{"compound": "In4NP2As", "space_group": "R3m", "system": "(11-20) surface, 10.1 Å film", "method": "RPBE", "ionization energy [eV]": 4.87}
{"compound": "Al2In2BP5", "space_group": "Cm", "system": "(010) surface plane, 7.7 Å film", "method": "DFT (PBE)", "ionization energy [eV]": 5.42}
{"compound": "InGa3AsPSb2", "space_group": "Cm", "system": "(010) surface plane, 8.4 Å film", "method": "DFT-LDA", "ionization energy [eV]": 4.93}
{"compound": "CuPt-ordered InGaSb2", "space_group": "R3m", "system": "(11-20) surface, 6.8 Å film", "method": "PBE+D3(BJ)", "ionization energy [eV]": 4.63}
{"compound": "6H-cadmium(II) iodide", "space_group": "P-3m1", "system": "2D slab, 3 layers", "method": "r2SCAN+rVV10", "ionization energy [eV]": 6.58}
{"compound": "beta-silver(I) selenide", "system": "(100) surface plane, 4.5 Å film", "method": "TPSS", "ionization energy [eV]": 5.45}
{"compound": "ordered W0.5Mo0.5S2", "space_group": "Pmmn", "system": "2D slab, 2 layers", "method": "DFT-LDA", "ionization energy [eV]": 5.67}
{"compound": "ordered Sb2Se0.5S2.5", "system": "2D slab", "method": "HSEsol", "remark": "doubtful", "ionization energy [eV]": 6.55}
{"compound": "ordered In0.5Al0.5Sb", "space_group": "R3m", "system": "(11-20) surface plane, 6.8 Å film", "method": "PBE0@PBE", "ionization energy [eV]": 5.38}
{"compound": "Al2NP", "space_group": "R3m", "system": "(11-20) surface plane, 8.6 Å film", "method": "DFT (PBEsol)", "ionization energy [eV]": 4.99}
{"compound": "corundum-type indium sesquioxide", "system": "(0001) surface plane, 4.9 Å film", "method": "PBE+rVV10L", "ionization energy [eV]": 5.65, "observed": "In2O3 (Ia-3): ionisation energy = 8.15 eV"}
{"compound": "Ga2SeS", "system": "neutral S-on-Se antisite in a sheet, 48-atom cell", "method": "HSE06 hybrid DFT", "ionization energy [eV]": 5.97}